First-principles data

transition-state theory on optB88-vdW//r²SCAN+rVV10 predicts that the reaction Ru(chd)(CO)3 → Ru(chd)(CO)2* + CO* (with further changes of bonds; Ru(chd)(CO)3 = tricarbonyl(1,3-cyclohexadiene)ruthenium) on bare C54-TiSi2(001) slab (10 Pa gas pressure, 1.57 nm² cell) (remark: r2SCAN+rVV10 missed its lab check on sticking probabilities; other bonds change too; the slab has a lower form; with estimated vibrations) has a log10 of the backward rate constant (s⁻¹) at 250 °C of 1.3 and a log10 of the fraction of impinging molecules that react at 250 °C of 0.0.
transition-state theory on optB88-vdW//r²SCAN+rVV10 gives the reaction Hf(NMe2)4 → C8H23HfN4* + H* (by C-H scission; Hf(NMe2)4 = tetrakis(dimethylamido)hafnium) at a full inhibitor layer of aniline (bound by aniline → C6H6N* + ½ H2; 2.0 per nm²) on clean W(110) (10 Pa gas pressure, 1.48 nm² cell) (remark: not checked against measurements; with estimated vibrations) a log10 of the backward rate constant (s⁻¹) at 250 °C of 4.6 and a log10 of the fraction of impinging molecules that react at 250 °C of -5.4.
transition-state theory on rev-vdW-DF2//r²SCAN+rVV10 predicts that the reaction Hf(NO3)4 → HfN4O12* (with its ring open) at a full inhibitor layer of butanethiol (bound by BuSH → C4H9S* + ½ H2; 5.7 per nm²), less one molecule per cell, on bare Ru(0001) (1.57 nm² cell, gas at 10 Pa) (remark: not checked against measurements; from a constrained structure, not a true saddle; the inhibitors move aside, over an unknown barrier; the top may be a constrained point on the way into the layer; with estimated vibrations) has a log10 of the backward rate constant (s⁻¹) at 250 °C of 2.3 and a log10 of the fraction of impinging molecules that react at 250 °C of -2.2.
transition-state theory on r²SCAN+rVV10 gives the reaction GaCl3 → GaCl2* + Cl* on bare TiN(100) (1.16 nm² cell, gas at 10 Pa) (remark: this method missed its lab check on sticking probabilities; a higher saddle may lie on the way; other bonds change too; the saddle may be that of another motion) a log10 of the backward rate constant (s⁻¹) at 250 °C of 7.6.
transition-state theory on rev-vdW-DF2//r²SCAN+rVV10 gives the reaction O-H* + Hf(NMe2)4 → O-Hf(NMe2)3* + HNMe2 (Hf(NMe2)4 = tetrakis(dimethylamido)hafnium) at a full inhibitor layer of aniline (bound by aniline + OH* → C6H6N* + H2O; 2.7 per nm²) on amorphous TiO2 with 4.1 OH/nm² (10 Pa gas pressure, 1.46 nm² cell) (remark: not checked against measurements; a surface atom is drawn up, over an unknown barrier; one patch of a glass that a learned potential made; with estimated vibrations) a log10 of the backward rate constant (s⁻¹) at 250 °C of 5.2, an Arrhenius desorption energy E_des of the gaseous product, T = 250 °C of 1.22 eV and a log10 of the desorption rate constant of the gaseous product in s⁻¹ at 250 °C of 6.2.
transition-state theory on rev-vdW-DF2//r²SCAN+rVV10 gives the reaction O-H* + HfI4 → O-HfI3* + HI at a full inhibitor layer of bis(dimethylamino)dimethylsilane (bound by SiMe2(NMe2)2 + H* → SiC4H12N* + C2H7N; 1.7 per nm²), less one molecule per cell, on amorphous HfO2 with 6.7 OH/nm² (10 Pa gas pressure, 1.19 nm² cell) (remark: not checked against measurements; from a constrained structure, not a true saddle; one patch of a glass that a learned potential made; other bonds change too; the top may be a constrained point on the way into the layer; with estimated vibrations) a log10 of the backward rate constant (s⁻¹) at 250 °C of 2.0.
transition-state theory on optB88-vdW//r²SCAN+rVV10 gives the reaction PhPO3H2 → C6H6O3P* + H* (by O-H scission; PhPO3H2 = phenylphosphonic acid) on clean Mo(110) (10 Pa gas pressure, 1.12 nm² cell) (remark: r2SCAN+rVV10 missed its lab check on sticking probabilities) a log10 of the backward rate constant (s⁻¹) at 250 °C of -4.8 and a log10 of the fraction of impinging molecules that react at 250 °C of 0.0.
transition-state theory on optB88-vdW//r²SCAN+rVV10 predicts that the reaction O-H* + Hf(NEtMe)4 → O-Hf(NEtMe)3* + HNEtMe (Hf(NEtMe)4 = tetrakis(ethylmethylamido)hafnium) at a full inhibitor layer of trimethoxy(propyl)silane (bound by Si(nPr)(OMe)3 + H* → SiC5H13O2* + CH4O; 2.8 per nm²), less one molecule per cell, on amorphous SiO2 with 4.1 OH/nm² (10 Pa gas pressure, 1.45 nm² cell) (remark: not checked against measurements; from a constrained structure, not a true saddle; one patch of a glass that a learned potential made; the slab has a lower form; with estimated vibrations) has a log10 of the backward rate constant (s⁻¹) at 250 °C of 7.0 and a log10 of the fraction of impinging molecules that react at 250 °C of -0.1.
transition-state theory on HSE06-D3(BJ)//r²SCAN+rVV10 predicts that the reaction MoCl5 → MoCl4* + Cl* on hydroxylated (-111) surface of monoclinic ZrO2, with 4.5 bridging OH groups per nm² (10 Pa gas pressure, 1.33 nm² cell) (remark: r2SCAN+rVV10 missed its lab check on sticking probabilities; an unconfirmed saddle; other bonds change too; the saddle may be that of another motion; with estimated vibrations) has a log10 of the backward rate constant (s⁻¹) at 250 °C of 6.1.
transition-state theory on r²SCAN+rVV10 gives the reaction N-H* + Mo(NMe2)4 → N-Mo(NMe2)3* + HNMe2 (Mo(NMe2)4 = tetrakis(dimethylamido)molybdenum) on AlN(0001) with 0.75 ML NH2 + 0.25 ML NH3 on the surface Al atoms (10 Pa gas pressure, 1.00 nm² cell) (remark: this method missed its lab check on sticking probabilities; a lower path may exist; a structure isn't fully relaxed; crowded by its periodic images; its electronic state is in doubt; the polar slab has an unscreened field) a log10 of the backward rate constant (s⁻¹) at 250 °C of -3.1.
transition-state theory on rev-vdW-DF2//r²SCAN+rVV10 gives the reaction [C5H7O2]* + HfCl4 → Cl* + [C5H7O2]HfCl3* at a full inhibitor layer of acetylacetone (enol) (bound by Hacac → C5H7O2* + ½ H2; 2.7 per nm²) on clean Co(0001) (10 Pa gas pressure, 1.47 nm² cell) (remark: not checked against measurements; from a constrained structure, not a true saddle; with estimated vibrations) a log10 of the backward rate constant (s⁻¹) at 250 °C of 10.0 and a log10 of forward reaction events per site per second at 250 °C, disregarding the reverse reaction of 4.0.
transition-state theory on rev-vdW-DF2//r²SCAN+rVV10 predicts that the reaction O-H* + InCp → O-In* + CpH (InCp = (cyclopentadienyl)indium) on amorphous Al2O3 with 7.2 OH/nm² (10 Pa gas pressure, 1.11 nm² cell) (remark: this method missed its lab check on sticking probabilities; one patch of a glass that a learned potential made; the slab has a lower form) has a log10 of the backward rate constant (s⁻¹) at 250 °C of 7.1 and a log10 of the fraction of impinging molecules that react at 250 °C of -3.0.